Simulation summary

Crystal & Space group & Case & Method & Remark & Result \\
\hline
ScGe & Cmcm & - & DFT (r2SCAN) & - & density of states within about 0.4 eV of the Fermi level 0.472 states/eV per atom \\
BaFeRhAs₂ & I4̄m2 & neutral rhodium-on-arsenic antisite, supercell size: 25 atoms, reference: pure elements & DFT (r2SCAN) & doubtful: the cells may be in different spin or electronic states, so their differences needn't come from the stated change & formation energy 0.85 eV \\
Ca₅Ag₄Zn & P4/mmm & - & PET-OMat-S (machine-learned potential) & - & formation energy -0.30 eV per atom \\
Ag₂Cu₄O₇F & P1 & two solute atoms near each other & DFT (PBEsol) & - & density of states within about 0.4 eV of the Fermi level 0.488 states/eV per atom; interaction energy of the pair (negative for attraction) -0.081 eV \\
Cs₂PdHgCl₆ & I4/mmm & (100) facet, 7.4 Å thick & HSE03 & - & electron affinity 3.81 eV \\
LaPdMnGe₂ & I4̄m2 & (100) facet, 8.5 Å thick & hybrid DFT (HSE06) & - & computed band gap 0.00 eV \\
Rb₂PbSn₂Se₄ & C2/m & - & DFT (r2SCAN) & - & formation energy -0.85 eV per atom \\
Y2ScAlO6 & R-3 & (11-20) surface, 10.9 Å film & HSE03 & - & computed band gap 4.90 eV \\
LaPtIn₃ & I4mm & mercury on the indium site (9-fold site), site fraction 1/15 & r2SCAN+D3(BJ)-ATM & - & density of states within about 0.4 eV of the Fermi level 0.447 states/eV per atom \\
GaGeSe & R3̄m & two-dimensional (2D) nanosheet, 2-layer slab & DFT-LDA & - & computed smallest direct gap 0.578 eV \\
Hf₂Zr₃CrN₆ & P3̄m1 & molybdenum on the hafnium site, site fraction 1/6 & DFT (PBEsol) & doubtful: two programs disagree under PBEsol & substitution energy 3.05 eV \\
Ru₂PtCuAl₂ & P4/mmm & - & GAM & doubtful: it includes the strain energy of another functional's geometry & formation energy -0.38 eV per atom \\